crystal & symmetry & functional & average volume per atom [Å³/atom] \\
\hline
Ca2NiAl4Si2 & No. 139 & r²SCAN & 19 \\
SrMgSn2 & No. 62 & r²SCAN & 30 \\
CsAuSnS3 & No. 12 & r²SCAN+rVV10 & 30 \\
Ba2BiCu3O6 & No. 123 & r²SCAN+U & 15 \\
RbNiIO6 & No. 149 & r²SCAN & 15 \\
BaLaAgSe3 & No. 63 & r²SCAN+rVV10 & 29 \\
Na3La2NdTe6 & No. 12 & r²SCAN+rVV10 & 34 \\
Rb3Pa2S5Cl2 & No. 139 & r²SCAN+rVV10 & 31 \\
NiBi4 & No. 125 & r²SCAN+rVV10 & 27 \\
Y3Sc7Rh4 & No. 12 & r²SCAN & 22 \\
SrAg2CuF6 & No. 14 & r²SCAN & 15 \\
Nb4CuSi & P4/mcc & r²SCAN & 16 \\
Ti3MoPt & Cmcm & r²SCAN & 16 \\
Rb2Ag2PuS4 & No. 12 & r²SCAN+rVV10 & 25 \\
PdGa2Al & No. 63 & r²SCAN & 16 \\
Ca3Pa2ZrN6 & No. 12 & r²SCAN & 15 \\